Calculated properties

## Ni growth on Ni(111) by thermal ALD, half-cycle A: NiCl₂, half-cycle B: N₂H₄, doses: 10 Pa for 2 s then 100 Pa for 10 s, with 5 s purges
a mean-field microkinetic model on rev-vdW-DF2 (worse than guessing on published processes) results
remark: this model missed its lab check; growth may be false or begin too cold, as the functionals may put it too far downhill; saturation is unsure, as dense layers rebuild the surface; self-limited growth
net Ni gain per ALD cycle at a substrate temperature of 300 °C: 1.6 atoms/nm²

## NiSi₂ thermal ALD (Ni(acac)2/purge/SiCl₄/purge/H₂/purge) on the Si-terminated (111) surface of NiSi₂, doses: 10 Pa for 2 s then 100 Pa for 10 s then 100 Pa for 10 s, with 5 s purges, acac: acetylacetonate
a mean-field microkinetic model on r²SCAN+rVV10//rev-vdW-DF2 (worse than guessing on published processes) results
remark: this model missed its lab check; the model has no sink for the precursor's carbon, so any that stays limits growth; some by-products' volatility is assumed; saturation is unsure, as dense layers rebuild the surface; no growth of NiSi2, with solid SiO2 favoured; that may be false, as this functional puts deposition too far uphill
net Ni gain per ALD cycle at a substrate temperature of 200 °C: 0.00 atoms/nm²
net Si gain per ALD cycle at a substrate temperature of 200 °C: 0.00 atoms/nm²
net Ni gain per ALD cycle at a substrate temperature of 300 °C: 0.00 atoms/nm²
net Si gain per ALD cycle at a substrate temperature of 300 °C: 0.00 atoms/nm²